At the r²SCAN+rVV10 level, RuHgCsBr6 [C2, no. 5] shows a saturation magnetization of 0.035 T.
According to r2SCAN, PuOF2 [C2/c, no. 15] has a saturation magnetization of 0.72 T.